Calculated properties

Li₂ZnF₄ in C2/m, #12 by DFT-r2SCAN => volume 11 Å³/atom
InSn2Te3 in P-3m1 by DFT-r2SCAN => volume 32 Å³/atom
Pt₃Al in Pm3̄m, #221 by DFT-r2SCAN => bulk modulus 248 GPa
Li₃La₅Ti₆Nb₂O₂₆ in P2, #3 by r2SCANh => theoretical least direct gap 3.53 eV, theoretical band gap with spin-orbit coupling 3.41 eV, density 5.15 g/cm³, energy above competing phases 32 meV/atom
SbTe₂ in P3̄m1, #164 by r2SCAN+D4 => net magnetic moment 0.0 μB/atom
Zr₂Ir₃In₂(011̄8) in R3m, #160 by DFT-r2SCAN => surface energy 1.6 J/m2
Sc₅Bi₄Te in I4/m, #87 by DFT-r2SCAN => width of the hyperbolic range of photon energy 0.00 eV, chroma C* 1, lightness L* 72, redness a* 0.00, yellowness b* -1, least plasma energy over polarisations 3.05 eV
CoIr₂ in Immm, #71 by DFT-r2SCAN => bulk modulus 300 GPa
CoZnGa in P4/nmm by DFT-r2SCAN => bulk modulus 136 GPa
TiTaMo in C2/m, #12 by DFT-r2SCAN => density 10.76 g/cm³, energy above competing phases 7 meV/atom, cohesive energy 6.22 eV/atom, states at Fermi level 0.91 per eV per atom
ω-IrCu₂Al₇(101) by DFT-r2SCAN => work function 4.0 eV
Sc5SbSe5 in C2/m, (010) surface by DFT-r2SCAN => surface energy 0.4 J/m2
Ba(N₃)Cl in P2₁/m, #11 by r2SCANh => electronic permittivity 3.02, lowest optical vibration at Γ 64 cm⁻¹, highest vibration at Γ, with the longitudinal shift 2242 cm⁻¹
ZrMn4Ga4Al4 in I4/mmm by DFT-r2SCAN => formation energy -0.3 eV/atom
rock-salt ZrC in Fm3̄m, #225 by DFT-PBEsol => phonon-limited resistivity at 300 K 16 μΩ cm; vs expt.: resistivity = 70 μΩ cm (cubic)
ZrCr₆Si₆ in P6/mmm, #191 by DFT-r2SCAN => density 5.69 g/cm³, energy above competing phases 73 meV/atom, cohesive energy 4.47 eV/atom, states at Fermi level 0.54 per eV per atom